First-principles data

Compound  System  Method  Remark  Result
the reaction CH3C(CH3)NCHCHN* → CH3C(CH2)NCHCHN* + H* on Al-terminated NiAl(100)  -  harmonic transition-state theory on rev-vdW-DF2  this method missed its lab check on barriers  log10 of the forward rate constant in s⁻¹ (200 °C) 2.8; log10 of the forward rate constant in s⁻¹ (300 °C) 4.7; log10 of the forward rate constant in s⁻¹ (400 °C) 6.0; log10 of the backward rate constant in s⁻¹ (300 °C, per site at unit coverages) -0.4
Ir(C2H5)(CO)3* → Ir(CO)3* + C2H5* on Ir(111)  -  harmonic transition-state theory on r2SCAN+rVV10//rev-vdW-DF2  the same calculation in rev-vdW-DF2 missed its lab check on barriers; a ligand is bound by another atom than usual  log10 of the forward rate constant in s⁻¹ (200 °C) 1.3; log10 of the forward rate constant in s⁻¹ (300 °C) 3.3; log10 of the forward rate constant in s⁻¹ (400 °C) 4.6
elementary step H2O* ⟶ OH* + H* on a Ru(0001) surface precovered with hexafluoroacetylacetonate at 1.3 nm⁻²  1.59 nm² cell, hfac: hexafluoroacetylacetonate  harmonic transition-state theory on r2SCAN+rVV10//rev-vdW-DF2  the same calculation in rev-vdW-DF2 missed its lab check on clean surfaces' barriers; the barrier may be too high, as the path starts above the reactants' lowest state  log10 of the forward rate constant in s⁻¹ (200 °C) 0.4; log10 of the forward rate constant in s⁻¹ (300 °C) 2.7; log10 of the forward rate constant in s⁻¹ (400 °C) 4.4; log10 of the backward rate constant in s⁻¹ (300 °C, per site at unit coverages) -0.2
MoF6* + Si* → MoF5* + SiF* on Mo(111)  -  harmonic transition-state theory on RPBE//rev-vdW-DF2  the path may rise further; only an estimate, as no saddle converged  log10 of the forward rate constant in s⁻¹ (200 °C, per site at unit coverages) 3.1; log10 of the forward rate constant in s⁻¹ (300 °C, per site at unit coverages) 4.6; log10 of the forward rate constant in s⁻¹ (400 °C, per site at unit coverages) 5.6; log10 of the backward rate constant in s⁻¹ (300 °C, per site at unit coverages) -4.1
elementary step CH3CH(CH3)OH* → CH3CH(CH3)O* + H* on EtCp-covered Rh(111) (1.9 EtCp nm⁻²)  1.57 nm² of surface per periodic cell  harmonic transition-state theory on RPBE//rev-vdW-DF2  may be too fast, as any rise to the separated fragments isn't counted  log10 of the forward rate constant in s⁻¹ (200 °C) 5.7; log10 of the forward rate constant in s⁻¹ (300 °C) 6.8; log10 of the forward rate constant in s⁻¹ (400 °C) 7.7
CH3C(CH)NH2(ads) → CH2C(CH)NH2(ads) + H(ads) on Al/Cu-terminated θ-CuAl2(101)  -  harmonic transition-state theory on rev-vdW-DF2  this method missed its lab check on barriers  log10 of the forward rate constant in s⁻¹ (200 °C) 1.7; log10 of the forward rate constant in s⁻¹ (300 °C) 3.6; log10 of the forward rate constant in s⁻¹ (400 °C) 4.9
SiH3N(CH3)2* → SiH2N(CH3)2* + H* on Si-terminated C54-TiSi2(111) with preadsorbed C6H6 at 1.7 nm⁻²  1.82 nm² of surface per periodic cell  harmonic transition-state theory on RPBE//rev-vdW-DF2  may be too fast, as any rise to the separated fragments isn't counted  log10 of the forward rate constant in s⁻¹ (200 °C) 12.7; log10 of the forward rate constant in s⁻¹ (300 °C) 12.8; log10 of the forward rate constant in s⁻¹ (400 °C) 12.8
the reaction Hf(cyclo[CCHCHCHCH])(CH3)2(Cp)* → Hf(CH3)2(Cp)* + cyclo[CCHCHCHCH]* on Hf/N-terminated HfN(100)  -  harmonic transition-state theory on rev-vdW-DF2  this method missed its lab check on barriers; a much lower path may exist  log10 of the forward rate constant in s⁻¹ (200 °C) -12.5; log10 of the forward rate constant in s⁻¹ (300 °C) -8.1; log10 of the forward rate constant in s⁻¹ (400 °C) -5.0; log10 of the backward rate constant in s⁻¹ (300 °C, per site at unit coverages) -6.7
cleavage of surface-bound SiCl into adsorbed Cl and Si atoms on the Co/Si-terminated (110) facet of CoSi2  -  harmonic transition-state theory on optB88-vdW//rev-vdW-DF2  the same calculation in rev-vdW-DF2 missed its lab check on barriers  log10 of the forward rate constant in s⁻¹ (200 °C) 3.8; log10 of the forward rate constant in s⁻¹ (300 °C) 5.4; log10 of the forward rate constant in s⁻¹ (400 °C) 6.5; log10 of the backward rate constant in s⁻¹ (300 °C, per site at unit coverages) 8.4
the reaction CH2CCHCCH2* → CH2CCCCH2* + H* on Sc/Si-terminated ScSi(010) (axes c < a < b)  -  harmonic transition-state theory on optB88-vdW//rev-vdW-DF2  the same calculation in rev-vdW-DF2 missed its lab check on barriers  log10 of the forward rate constant in s⁻¹ (200 °C) 0.5; log10 of the forward rate constant in s⁻¹ (300 °C) 2.8; log10 of the forward rate constant in s⁻¹ (400 °C) 4.4; log10 of the backward rate constant in s⁻¹ (300 °C, per site at unit coverages) 1.7
surface reaction Si(CH3)(CHCH2)* → SiCHCH2* + CH3* on η2 CuAl(001) (Al/Cu termination, b < c < a setting)  -  harmonic transition-state theory on optB88-vdW//rev-vdW-DF2  the same calculation in rev-vdW-DF2 missed its lab check on barriers  log10 of the forward rate constant in s⁻¹ (200 °C) 1.8; log10 of the forward rate constant in s⁻¹ (300 °C) 3.7; log10 of the forward rate constant in s⁻¹ (400 °C) 5.1; log10 of the backward rate constant in s⁻¹ (300 °C, per site at unit coverages) 5.0
bond cleavage in adsorbed MoO2I2 yielding MoO2I* + I* on the Mo/Si termination of tetragonal MoSi2(110)  -  harmonic transition-state theory on RPBE//rev-vdW-DF2  it probably has a faster way to split  log10 of the forward rate constant in s⁻¹ (200 °C) 11.1; log10 of the forward rate constant in s⁻¹ (300 °C) 11.3; log10 of the forward rate constant in s⁻¹ (400 °C) 11.4; log10 of the backward rate constant in s⁻¹ (300 °C, per site at unit coverages) 10.5; log10 of the reaction probability per collision from the gas (300 °C) 0.0
surface step SiH3N(CH3)2(ads) → N(CH3)2(ads) + SiH3(ads) on Ni/Si-terminated NiSi(111) with a preadsorbed Cp coverage of 1.9 nm⁻²  1.54 nm² of surface per periodic cell  harmonic transition-state theory on rev-vdW-DF2  this method missed its lab check on clean surfaces' barriers; an adsorbed state may be short-lived; a lower path, on which other bonds change too, may exist; may be too fast, as any rise to the separated fragments isn't counted  log10 of the forward rate constant in s⁻¹ (200 °C) 8.0; log10 of the forward rate constant in s⁻¹ (300 °C) 8.7; log10 of the forward rate constant in s⁻¹ (400 °C) 9.2